Computed values

orthorhombic Zr₃Pt₃ZnAl₂ (Amm2) | GGA-PBEsol (remark: without LO-TO splitting) | highest-frequency Γ mode without LO–TO splitting: 329 1/cm
Ca3Mg3In2 (P-62m) | PET-OMat-S (machine-learned potential) (remark: without LO-TO splitting) | highest-frequency Γ mode without LO–TO splitting: 200 1/cm
SrMg2Rh (Cmcm) | PET-OMAD-S (machine-learned potential) (remark: without LO-TO splitting) | highest-frequency Γ mode without LO–TO splitting: 274 1/cm
CdAlSbSe (R3m) | PET-OMAD-S (machine-learned potential) (remark: without LO-TO splitting) | highest-frequency Γ mode without LO–TO splitting: 336 1/cm